{"formula": "β-Si₃N₄(0001) passivated by 6.0 NH₂ and 6.0 NH per nm²", "case": "etch step (*N)Si(OH)3 + HF(g) → *NH + SiF(OH)3(g) (HF breaking the last Si-N back bond; once the site has reacted with 2 H2O), 1.50 nm² cell", "xc": "HSE06-D3(BJ)//r2SCAN+rVV10", "remark": "not checked against measurements", "adsorption energy before reaction (negative if bound) [eV]": -0.84, "reaction energy (from the separated reactants to the separated products) [eV]": -0.41, "reaction energy (from the separated reactants to the adsorbed products, before desorption) [eV]": -1.70, "desorption energy of the gaseous product [eV]": 1.29}
{"formula": "alpha-quartz SiO2", "sg": "P3221", "case": "As on Si's site next to Mg on Si's site, charge 0, spin 1/2, about C1 symmetry, nucleus: Si with 4 O at 1.61 Å, 1.61 Å from the atom with the most spin", "xc": "DFT-HSE06", "remark": "HSE06, which gave the structure, may spread the hole too far", "net spin on the atom (in its Voronoi cell) [electrons]": 0.000, "net s spin on the atom (in its PAW sphere) [electrons]": -0.003, "net p spin on the atom (in its PAW sphere) [electrons]": -0.004, "net d spin on the atom (in its PAW sphere) [electrons]": 0.003}
{"formula": "adsorbed layer of H atoms on Mo(110)", "case": "1.12 nm² cell", "xc": "rev-vdW-DF2", "mean formation energy per adsorbate (0.9 per nm², against H2(g)) [eV]": -0.70, "mean formation energy per adsorbate (2.7 per nm², against H2(g)) [eV]": -0.72, "mean formation energy per adsorbate (5.3 per nm², against H2(g)) [eV]": -0.72, "mean formation energy per adsorbate (8.0 per nm², against H2(g)) [eV]": -0.73, "mean formation energy per adsorbate (10.7 per nm², against H2(g)) [eV]": -0.73, "mean formation energy per adsorbate (14.3 per nm², against H2(g)) [eV]": -0.72}
{"formula": "Ti2N", "sg": "P42/mnm", "case": "interstitial C, another low site, C next to 6 Ti, 1.78 Å from the nearest ideal Ti site", "xc": "DFT-r2SCAN", "remark": "rough, from a coarse k-mesh", "relaxation volume [Å³]": 3.5}
{"formula": "gaseous BMe(OEt)", "case": "name: ethoxo(methyl)boron", "xc": "ωB97M-V//ωB97X-D3(BJ)", "B 2p share of the orbital emptied by vertical ionization [%]": 46, "B 2s share of the orbital emptied by vertical ionization [%]": 23, "O 2p share of the orbital emptied by vertical ionization [%]": 9, "H 1s share of the orbital emptied by vertical ionization [%]": 6, "C 2p share of the orbital emptied by vertical ionization [%]": 4, "share of the orbital emptied by vertical ionization that lies outside the free atoms' occupied shells [%]": 9}
{"formula": "ordered Hf₀.₅Zr₀.₅O₂", "sg": "Pc, no. 7", "case": "gallium–hydrogen complex (Ga(Hf)–Hᵢ), polar orthorhombic phase, Hf and Zr in alternate (001) planes, charge 0, C1 symmetry, local vibrational mode: the 2nd highest of 2, a bend or wag of H across its bond to O", "xc": "DFT-r2SCAN", "share of the mode's kinetic energy (on the defect's H)": 0.95, "share of the mode's kinetic energy (on an O 0.98 Å from the defect's H)": 0.03}
{"formula": "a-In-Ga-O (cation ratio In:Ga = 1:2)", "case": "In atom (bonded to 6 O; 3.72 Å from the defect) at interstitial H (charge -1; as a hydroxyl; nearest metals In at 2.6 Å, In at 2.8 Å, Ga at 2.9 Å, Ga at 3.0 Å and Ga at 3.4 Å)", "xc": "DFT-r2SCAN", "remark": "such values missed their lab check, which had only other elements; a learned potential made the glass; metals trap two of the electrons, and in HSE06 such forms are almost never as stable as charge +1", "quadrupole coupling C_Q of ¹¹⁵In [MHz]": 275, "field-gradient asymmetry η": 0.70}
{"formula": "Si(100)-(2×1), with one H on each dimer atom", "case": "gain peak (mostly the C-C stretch of CH bonded to two C and Ru; the lower in wavenumber of 2 such) in the infrared difference spectrum (after less before, reacting groups only, field normal to the surface, 20 cm-1 line width) of the step Si-H* + RuCp2 → Si-Ru(C5H5)* + CpH, 1.2 nm² cell", "xc": "r2SCAN+rVV10", "remark": "the product may have lower forms", "harmonic wavenumber [cm-1]": 1120}
{"formula": "gas-phase dissociative electron attachment e⁻ + Me2S2 → SMe⁻ + SMe", "case": "parent molecule: dimethyl disulfide", "xc": "r2SCAN-D4//ωB97X-D3(BJ)", "remark": "not checked against measurements", "thermochemical threshold energy at 0 K [eV]": 0.93}
{"formula": "TeBr₂ → TeBr + Br (gas phase)", "xc": "B2GP-PLYP-D3(BJ)//ωB97X-D3(BJ)", "remark": "not checked against measurements", "bond dissociation energy at 0 K [eV]": 2.01}
{"formula": "dissociative ionization of gaseous TiF(OH) to TiF⁺ + OH + 2e⁻ by electron impact", "xc": "ωB97M-V//ωB97X-D3(BJ)", "remark": "not checked against measurements; unsure, as CCSD(T) disagrees", "thermochemical threshold energy at 0 K [eV]": 12.02}
{"formula": "Al-doped polar orthorhombic (Pca2_1) Hf₀.₅Zr₀.₅O₂ with Al on 6.25% of cation sites, compensating vacancies on 1.56% and uncompensated vacancies on 1.56% of the O sites", "case": "stress-free, one quasi-random Hf15Zr15Al2O62 cell, uniform polarization reversal with oxygen crossing the cation planes, through Pbcm", "xc": "r2SCAN+rVV10", "mean travel of the anions relative to the cations [Å]": 0.750, "effective charge of an anion over its travel [e]": -2.03}
{"formula": "amorphous-phase InGaZnO₄", "case": "In atom (bonded to 5 O; 3.99 Å from the defect) at interstitial H (charge +1; as a hydroxyl; nearest metals Ga at 2.4 Å, Zn at 2.4 Å, Zn at 2.5 Å, Zn at 2.8 Å and Ga at 2.9 Å)", "xc": "LAK on r2SCAN geometries", "remark": "such values missed their lab check, which had only other elements; a learned potential made the glass; the sign means little, as η is near 1", "quadrupole coupling C_Q of ¹¹⁵In [MHz]": -75}
{"formula": "dissociation of adsorbed RuCl₂(CO) into adsorbed RuCl₂ and adsorbed CO on the Ru/Si-terminated (110) surface of CsCl-type RuSi", "xc": "harmonic transition-state theory on rev-vdW-DF2", "remark": "this method missed its lab check on barriers", "log10 of the forward rate constant in s⁻¹ (200 °C)": 2.3, "log10 of the forward rate constant in s⁻¹ (300 °C)": 4.1, "log10 of the forward rate constant in s⁻¹ (400 °C)": 5.4, "log10 of the backward rate constant in s⁻¹ (300 °C, per site at unit coverages)": 2.4}
{"formula": "gas-phase reaction SiMe3(NEt2) + HF → SiMe3F + HNEt2", "xc": "transition-state theory on r2SCAN-D4//PBE0-D3(BJ)", "remark": "not checked against measurements; the barrier from the reactants' complex may be much higher", "log10 of the rate per molecule in s⁻¹ under 100 Pa of the co-reactant (200 °C)": 1.2, "log10 of the rate per molecule in s⁻¹ under 100 Pa of the co-reactant (300 °C)": 1.3, "log10 of the rate per molecule in s⁻¹ under 100 Pa of the co-reactant (400 °C)": 1.4}
{"formula": "a 6-atom Ni cluster on bare α-Al2O3(0001)", "case": "unreacted with the surface", "xc": "r2SCAN+rVV10", "remark": "this method missed its lab check; the flat form isn't level", "energy of the heaped or upright form less the flat-lying form [eV]": 0.71}
{"formula": "CoAl", "sg": "Pm-3m", "case": "slip by 1/2[1-11] on (110)", "xc": "DFT-r2SCAN", "remark": "not checked against measurements", "unstable stacking fault energy (relaxed only along the normal) [mJ/m²]": 1637, "fraction of the slip at the energy's maximum (relaxed only along the normal)": 0.62, "greatest restoring stress (relaxed only along the normal) [GPa]": 18.67, "fault energy after the whole slip (relaxed only along the normal) [mJ/m²]": 1470}
{"formula": "Zr(NMe2)4 adsorbed on hydroxylated monoclinic HfO2(-111), with 2.3 terminal OH, 2.3 bridging OH and 2.3 H2O per nm²", "case": "coverage 0.76 per nm², intact", "xc": "r2SCAN+rVV10", "remark": "not checked against measurements; at best metastable, as a reacted form is lower in r2SCAN+rVV10", "adsorption energy (negative if bound) [eV]": -1.79}
{"formula": "AlN", "case": "tantalum in an interstitial position", "xc": "r2SCAN with HSE06 band edges", "remark": "a lower state may be missing; spin-orbit coupling matters here, and is left out; less sure for a partly filled d or f shell; an unsure finite-size correction; the host's gap may be too narrow", "transition level above valence band (+3/+2) [eV]": 3.03, "transition level below conduction band (+3/+2) [eV]": 2.56}
{"formula": "elementary step Rh(C₂H₅)F₂* → RhF₂* + C₂H₅* on RhAl(110) with mixed Al/Rh termination", "xc": "r2SCAN+rVV10//rev-vdW-DF2", "remark": "this method puts whole depositions too far uphill", "reaction energy (each species adsorbed separately) [eV]": 0.57}
{"formula": "gas-phase reaction NbF4(OMe) → NbF4 + OMe", "xc": "a collision-limit estimate on ωB97M-V//PBE0-D3(BJ)", "remark": "not checked against measurements", "log10 of an upper bound on the high-pressure rate constant in s⁻¹ (200 °C)": -21.1, "log10 of an upper bound on the high-pressure rate constant in s⁻¹ (300 °C)": -14.1, "log10 of an upper bound on the high-pressure rate constant in s⁻¹ (400 °C)": -9.1}
{"formula": "gaseous BiH3", "case": "name: bismuth trihydride", "xc": "ωB97M-V//ωB97X-D3(BJ)", "change in the cation's energy on relaxing from the neutral's geometry (the cation is rearranged) [eV]": -1.36}
{"formula": "4H-SiC (space group P6₃mc) in which Ga replaces 2.08% of the C atoms (1.0×10²¹ cm⁻³)", "case": "periodic array of neutral dopants, site beside 4 Si (hexagonal), at the undoped r2SCAN lattice, site symmetry 3m, no spin-orbit coupling", "xc": "LAK on r2SCAN geometries", "remark": "not checked against measurements; another form is close in energy, and other methods may prefer it", "shift of the conduction band edge on doping (aligned at the host's cores) [eV]": -0.008, "spectral weight kept by the conduction band edge [%]": 97, "share of the conduction band edge on Ga [%]": 2.4, "spin splitting of the conduction band edge (minority minus majority) [eV]": 0.010}
{"formula": "a-In-Zn-O (cation ratio In:Zn = 1:1)", "case": "Zn atom (bonded to 4 O at 1.93 to 2.15 Å), defect-free, quenched sample 4", "xc": "LAK on r2SCAN geometries", "remark": "such values missed their lab check; a learned potential made the glass", "quadrupole coupling C_Q of ⁶⁷Zn [MHz]": 14.8}